DFT results

* Hf2RhRu (Fm-3m, #225), lattice parameters set to Ti2RuRh values: SCAN calculated energy gap 0.00 eV
* Al7InO12 (Pm): DFT (PBEsol) wavenumber of the lowest-lying optical phonon at the Brillouin zone centre (negative if imaginary) -38.78 cm^-1, mean high-frequency relative permittivity 3.110, zero-frequency electronic refractive index (directional average) 1.764
* Hf2N3Y (P-3m1, #164): vdW-DF2 volume per atom 13.2 Å³ per atom
* BaO6SbV (P312, #149): MS1 volume per atom 15.1 Å³ per atom
* Hf2VW (Fm-3m, #225): optPBE-vdW electronic density of states near the Fermi level (within about 0.2 eV) 1.271 states/eV per atom, average band velocity magnitude at E_F 3.644 10⁵ m/s, spin polarization ratio near the Fermi energy 2.04 %, maximum site-projected spin moment 1.953 μB
* FePbRuZr (F-43m, #216), lattice parameters set to ZrRuFeSn values: r2SCAN+rVV10 electronic density of states near the Fermi level (within about 0.2 eV) 0.182 states/eV per atom, average band velocity magnitude at E_F 1.783 10⁵ m/s, maximum site-projected spin moment 0.000 μB
* Al2In3Zr3 (P-62m, #189): DFT (PBEsol) electronic density of states near the Fermi level (within about 0.2 eV) 0.639 states/eV per atom, polycrystalline shear modulus in the Voigt-Reuss-Hill approximation 55.46 GPa, E_VRH 139.9 GPa, elastic constant C11 150.6 GPa, elastic constant C12 61.57 GPa, elastic constant C13 78.92 GPa
* Mg2PbS3 (P-3m1, #164): DFT-LDA (remark: doubtful: it includes the strain energy of another functional's geometry) enthalpy of formation -1.21 eV per atom
* GaO (Immm), at 2 GPa: HSE06 hybrid DFT calculated smallest direct gap 3.242 eV
* Pd2Ti3Zn (P4mm, #99): MGGAC net magnetization 0.16 μB per atom
* Ga5AsSb4 (R3m): SG4 electronic density of states near the Fermi level (within about 0.2 eV) 0.035 states/eV per atom
* SiTe4Tl2Zn (I-42m, #121): BEEF-vdW elastic constant C33 54.72 GPa, elastic constant C44 10.73 GPa, ν_H 0.281, polycrystalline longitudinal sound velocity 2.370 km/s, aggregate shear-wave velocity V_S 1.307 km/s, Debye temperature Θ_D from the average sound velocity 135.1 K
* AlCd2NaS4 (I-42m, #121): AK13 calculated energy gap 3.57 eV
* Ag2SrTe2 (P-3m1, #164): DFT-LDA calculated smallest direct gap 0.629 eV
* GeMo3SnW3 (R3, #146): DFT (PBEsol) elastic constant C33 390.6 GPa, elastic constant C44 137.7 GPa, ν_H 0.296, polycrystalline longitudinal sound velocity 5.532 km/s, aggregate shear-wave velocity V_S 2.975 km/s, Debye temperature Θ_D from the average sound velocity 395.2 K
* CaPd2Ti (P4/mmm, #123): DFT-LDA volume per atom 17.5 Å³ per atom
* Hg2S2SeTeZn2 (Pm, #6): r2SCAN meta-GGA enthalpy of formation -0.46 eV per atom
* PdPtAuCu2 (Cm), at 5 GPa: DFT (PBEsol) volume per atom 13.6 Å³ per atom
* BiS3Sc (R3c, #161), uniaxially strained by -1.6% along [1-100]: PET-OMAD-S (machine-learned potential) volume per atom 23.3 Å³ per atom
* ordered Sn0.25Si0.75O2 (P2/m, #10): HISS calculated smallest direct gap 6.374 eV
* TlMnF6 (R-3), on the lattice of TlCoF6: r2SCAN meta-GGA (remark: doubtful: the run may have ended in a false, metastable or unconverged electronic or spin state) electronic density of states near the Fermi level (within about 0.2 eV) 0.084 states/eV per atom, spin polarization ratio near the Fermi energy -13.02 %, maximum site-projected spin moment 2.476 μB
* Ag2Br2Cl2Hg (C2, #5): r2SCAN meta-GGA (remark: without LO-TO splitting) top zone-centre optical mode 217 cm^-1
* Cu3Au-type InNi3, uniaxially strained by +2% along [110]: HSE06 hybrid DFT electronic density of states near the Fermi level (within about 0.2 eV) 0.325 states/eV per atom, spin polarization ratio near the Fermi energy -6.30 %, maximum site-projected spin moment 0.628 μB, energy relative to the unstrained structure 2.173 meV per atom, longitudinal stress in uniaxial tension (+) or compression (−) 2.124 GPa
* ZrSi2CGe2 (Imm2), -1.5% biaxial strain in the (100) plane: r2SCAN meta-GGA wavenumber of the lowest-lying optical phonon at the Brillouin zone centre (negative if imaginary) 50.23 cm^-1
* Ca2CsKP2 (P4mm, #99): TASK directional harmonic mean hole mass ⟨1/m_h*⟩⁻¹ 0.994 m_e
* Cu4NiRh2 (I4/mmm, #139): r2SCAN+rVV10 net magnetization 0.21 μB per atom
* Zr3C (Immm): SevenNet-0 (machine-learned potential) volume per atom 19.6 Å³ per atom
* BrCsF2Sn (Cm, #8), uniaxially strained by -1.5% along [010]: HSE06 hybrid DFT calculated energy gap 3.78 eV
* SrAuZn2Ga (Imm2): PET-MAD-S 1.6 (machine-learned potential) bulk elastic modulus 65 GPa
* Cs2Li4AsSb (Pmm2): HSE06 hybrid DFT calculated smallest direct gap 1.387 eV
* Al2Pt3Sr (P6/mmm, #191), lattice parameters set to LaPt3Al2 values: optB88-vdW electronic density of states near the Fermi level (within about 0.2 eV) 0.275 states/eV per atom
* AlKSeTe (I2_12_12_1, #24): SOGGA mean high-frequency relative permittivity 5.200, zero-frequency electronic refractive index (directional average) 2.280